Simulation summary

MS-B86bl gives rock salt NbC an electronic density of states near the Fermi level (within about 0.4 eV) of 0.348 states/eV per atom. PBEsol gives Pt5PdCo4Fe2 (Cm) an electronic density of states near the Fermi level (within about 0.4 eV) of 1.091 states/eV per atom, a spin polarization near EF of -49.53 % and a maximum site-projected spin moment of 2.812 Bohr magnetons.